* In<sub>4</sub>NPAs<sub>2</sub> (space group P3m1), (10-10) plane strained biaxially by -1.5%: DFT-r2SCAN density of states within about 0.2 eV of the Fermi level 0.065 states/eV per atom, energy relative to the unstrained cell 3.929 meV/atom, mean in-plane stress, positive in tension -1.762 GPa